Calculated properties

crystal, symmetry, system, functional, remark, result
ordered W0.75Mo0.25Se1.5Te0.5, Pmm2, [010]–[001] shear strain: +2.25%, r2SCAN+rVV10, -, hole effective mass (harmonic mean over directions) 0.599 mₑ
ordered CsMg0.5Cd0.5Sb0.75As0.25, Fmm2, under 1 GPa pressure, r2SCAN, -, hole effective mass (harmonic mean over directions) 0.435 mₑ
C14H12O8S4, P-1, "+3.6% strain along [100], no Poisson relaxation", HSE06+D3(BJ), doubtful, hole effective mass (harmonic mean over directions) 2.279 mₑ
WOBr4, I4, "-2.25% biaxial strain in the (001) plane, other dimensions held", rev-vdW-DF2, -, hole effective mass (harmonic mean over directions) 0.598 mₑ; total energy per atom referenced to zero strain 3.324 meV atom⁻¹; ⟨σ∥⟩ (tension positive) -0.882 GPa
ordered In0.75Ga0.25Se0.75S0.25, R3m, [11-20]–[0001] shear strain: +2.4%, LDA, -, hole effective mass (harmonic mean over directions) 0.129 mₑ
Al3GaO4, C2, +2% biaxial strain in the (001) plane, r2SCAN, doubtful, hole effective mass (harmonic mean over directions) 1.358 mₑ
CuPt-ordered GaP0.5As0.5, R3m, under 0.5 GPa pressure, r2SCAN, -, hole effective mass (harmonic mean over directions) 0.177 mₑ
montroydite (HgO), Pnma, -2.4% (010) biaxial strain, LDA, doubtful: it relaxed to a cell whose proportions differ from the given one's by over 8%, hole effective mass (harmonic mean over directions) 0.678 mₑ; total energy per atom referenced to zero strain 11.81 meV atom⁻¹; ⟨σ∥⟩ (tension positive) -5.983 GPa
SnMgSe2, Pmc21, -, HSE06, doubtful, hole effective mass (harmonic mean over directions) 0.834 mₑ
SiSe2, I4/mcm, -, PBEsol+D3(BJ), doubtful: it relaxed to a cell whose proportions differ from the given one's by over 8%, hole effective mass (harmonic mean over directions) 1.127 mₑ
Kr, Fm-3m, under 4 GPa pressure, LDA, -, hole effective mass (harmonic mean over directions) 0.939 mₑ
Pb4SnS4Te, I4mm, -, MS0, -, hole effective mass (harmonic mean over directions) 0.314 mₑ
Ca2AuO2Cl, R-3m, -2% (0001) biaxial strain, r2SCAN, doubtful, hole effective mass (harmonic mean over directions) 0.800 mₑ
KAgHgS2, C2/m, +1.5% (010) biaxial strain, PBEsol, doubtful, hole effective mass (harmonic mean over directions) 0.214 mₑ
BeZn2Se2Te, P3m1, -, PBEsol+SOC, -, hole effective mass (harmonic mean over directions) 0.250 mₑ
GeS2, Ibam, -, vdW-DF-cx, -, hole effective mass (harmonic mean over directions) 1.975 mₑ
C4H10Se, P1, +0.5% biaxial strain in the (010) plane, rVV10, -, hole effective mass (harmonic mean over directions) 5.059 mₑ
K2Mg2SbBi, I-4m2, -, optPBE-vdW, doubtful, hole effective mass (harmonic mean over directions) 0.257 mₑ
RbLiCuAs, P21/m, +3% (001) biaxial strain, GLLB-SC, -, hole effective mass (harmonic mean over directions) 1.191 mₑ
C5H6N2O5, P-1, -1.2% (001) biaxial strain, r2SCAN+rVV10, -, hole effective mass (harmonic mean over directions) 2.173 mₑ
Y2SeO6, I-42m, -2% biaxial strain in the (110) plane, LDA, doubtful, hole effective mass (harmonic mean over directions) 1.757 mₑ
ordered SrTa0.5Nb0.5NO2, P4cc, under 5 GPa pressure, mTASK, doubtful, hole effective mass (harmonic mean over directions) 0.466 mₑ
CdAl4Sb4Se, R3m, -2.4% uniaxial strain along [11-20], r2SCAN, -, "hole effective mass (harmonic mean over directions) 0.225 mₑ; total energy per atom referenced to zero strain 4.322 meV atom⁻¹; σ (uniaxial, tension positive) -1.956 GPa"
ordered CuInSe1.75S0.25, Imm2, -, AK13, -, hole effective mass (harmonic mean over directions) 0.324 mₑ